Within r²SCAN+rVV10, the etch step (*O)SiF3 + COF2(g) → *OCOF + SiF4(g) (COF2 breaking the last Si-O back bond; once the site has reacted with 1 HF) on amorphous SiO₂ surface with 4.1 fluorine atoms per square nanometer (at the Si atom initially coordinated to three F at 1.56, 1.57 and 1.57 Å and one O at 1.61 Å, breaking the 1.61 Å bond, 1.45 nm² supercell) (remark: one patch of a glass that a learned potential made; one site of one small amorphous model; the surface is metastable, as it has a lower form) is found to have a zero-point correction to the activation barrier (from the adsorbed state) of 0.01 eV, a zero-point correction to the transition-state energy (relative to the separated reactants) of 0.03 eV, a zero-point correction to the adsorption energy before reaction of 0.02 eV and a zero-point correction to the reaction energy (from the separated reactants to the separated products) of 0.00 eV.
The reaction N-H* + SiH3(NiPr2) → N-SiH3* + HNiPr2 (first ligand exchange) on β-Si₃N₄(0001) substrate with reactive-site densities of 6.0 NH₂/nm² and 6.0 NH/nm² (surface supercell of 1.50 nm²) was studied in r²SCAN+rVV10, where its zero-point correction to the activation barrier (from the adsorbed state) equals -0.09 eV, its zero-point correction to the transition-state energy (relative to the separated reactants) equals -0.08 eV, its zero-point correction to the adsorption energy before reaction equals 0.01 eV and its zero-point correction to the reaction energy (from the separated reactants to the separated products) equals 0.02 eV.
The reaction Si2H6(g) + H* → SiH3* + SiH4(g) (exchange with a surface group; the molecule's Si atom gives one of its own H atoms to the leaving group, and takes the surface's) at a surface Si atom on H-passivated Si₀.₅Ge₀.₅(001)-(2×1) strained to the Si lattice constant (−2.0%) (surface supercell of 2.36 nm²) was studied in r²SCAN+rVV10 (remark: one random arrangement of the alloy), where its zero-point correction to the activation barrier (from the adsorbed state) equals -0.05 eV, its zero-point correction to the transition-state energy (relative to the separated reactants) equals -0.01 eV, its zero-point correction to the adsorption energy before reaction equals 0.04 eV and its zero-point correction to the reaction energy (from the separated reactants to the separated products) equals -0.01 eV.
The reaction SiCl3* → SiCl2* + Cl* (decomposition of an adsorbed fragment; the group's Cl moves to a surface Si atom that is two bonds from its site, and its Si atom bonds to a surface Si atom that is two bonds from its site) at the two atoms of one dimer (Si-SiCl3 and Si-Cl) on clean Si(001)-(2×1) apart from the reaction site (surface supercell of 2.36 nm²) was studied in r²SCAN+rVV10, where its zero-point correction to the activation barrier equals -0.02 eV.
The etch step (*Ge)2(*GeCl)GeCl + HF(g) → (*Ge)2(*GeCl)GeF + HCl(g) (HF replacing Cl) on Ge(100)-(2×1):Cl with one Cl per dimer atom (in-plane cell area of 1.28 nm²) was studied in r²SCAN+rVV10, where its zero-point correction to the activation barrier (from the adsorbed state) equals -0.06 eV, its zero-point correction to the transition-state energy (relative to the separated reactants) equals 0.00 eV, its zero-point correction to the adsorption energy before reaction equals 0.06 eV and its zero-point correction to the reaction energy (from the separated reactants to the separated products) equals -0.04 eV.
Within r²SCAN+rVV10, the ligand transfer F* + Si(CH3)4 → CH3* + SiF(CH3)3, which hands CH3 to a top Al atom (originally bonded to 2 O and 2 F) on fluorinated α-Al2O3(0001), with 10.2 F per nm² (1.37 nm² cell) (remark: the starting site has a lower form) is found to have a zero-point correction to the activation barrier (from the adsorbed state) of -0.03 eV, a zero-point correction to the transition-state energy (relative to the separated reactants) of -0.03 eV, a zero-point correction to the adsorption energy before reaction of 0 eV and a zero-point correction to the reaction energy (from the separated reactants to the separated products) of -0.02 eV.
Within r²SCAN+rVV10, the reaction AsH3(g) → AsH2* + H* (dissociative adsorption; AsH2 goes to the Si atom and H to the Sb atom) at the two atoms of one dimer (bare Si and bare Sb) on clean Si(001)-2x1 (surface supercell of 2.36 nm²) (remark: the adsorbed state is at another site) is found to have a zero-point correction to the activation barrier (from the adsorbed state) of -0.12 eV and a zero-point correction to the adsorption energy before reaction of 0.07 eV.